Computed values

Crystal	Symmetry	System	Functional	Remark	Theoretical band gap [eV]	experiment
monoclinic barium orthosilicate	P21/m, no. 11	biaxially strained by -1.2% in the (100) plane	DFT-r2SCAN	-	5.3	-
Zr4Pd5In	P4/mmm	+1% uniaxial strain along [110]	vdW-DF2	-	0.0	-
SnCd3STe3	P3m1	+1.6% biaxial strain in the (11-20) plane, other dimensions held	DFT-HSE06	-	0.5	-
trigonal TaNbW2Co8	P3m1, no. 156	under uniaxial strain of -4.5% in the [1-100] direction	HISS+SOC	-	0.0	-
trigonal In2AlPAs2	P3m1, no. 156	-	MS1	-	0.7	-
Cd3Zn3S2Se4	P3m1	-	N12	-	0.9	-
rhombohedral Al2CF2	R-3m, no. 166	-	HSE06+D3(BJ)	-	2.1	-
orthorhombic TiWPt2Al4	Pmm2, no. 25	biaxially strained by -2% in the (001) plane	rMS-RPBEl	-	0.0	-
rhombohedral lanthanum yttrium oxide	R-3, no. 148	R-3 atomic arrangement with 61% mixed pairs	M06-2X	doubtful: a label or description may not fit the structure that was computed	7.8	-
tetragonal carbon dioxide	P42/mnm, no. 136	at p = 0.5 GPa	HSE12s	-	8.7	-
monoclinic C8H8BrNSe2	P21, no. 4	at p = 2 GPa	DFT (LDA)	-	1.1	-
trigonal PbZn3SSe3	P3m1, no. 156	-	MS0	-	1.0	-
rhombohedral aluminum carbide	-	-	DFT-r2SCAN	-	1.7	band gap 3.0 eV (approximate value)
tetragonal NbPbAs	P4/nmm, no. 129	-	vdW-DF3-opt1	-	0.0	-
LaMn2SiN	Cmcm	-1.5% uniaxial strain along [100]	PBEsol+DMFT	-	0.0	-
MnN	I4/mmm	-1% biaxial strain in the (100) plane	DFT-PBEsol	-	0.0	-
rhombohedral Ca2OsBiO6	R-3, no. 148	biaxially strained by -3% in the (0001) plane	DFT-HSE06	-	1.7	-
La3Ni4Ga2	C2/m	+1.6% biaxial strain in the (100) plane	DFT-HSE06	-	0.0	-
triclinic ordered Al0.25In0.75Se	P1, no. 1	-	r2SCAN-L	-	1.1	-
tetragonal Ni4Ag3	I4/mmm, no. 139	-	DFT-r2SCAN	-	0.0	-
rhombohedral W4Cr9	R-3m, no. 166	biaxially strained by -0.8% in the (0001) plane	DFT-HSE06	-	0.0	-
monoclinic ZrVSe4	P2/m, no. 10	-	PBEsol+DMFT	-	0.0	-
rhombohedral Pt2Pb3Se3Te2	R-3m, no. 166	-	DFT-HSE06	-	0.0	-
Sc2Pb3Ge	Pm	-	DFT-PBEsol	doubtful: it relaxed to a cell whose proportions differ from the given one's by over 8%	0.0	-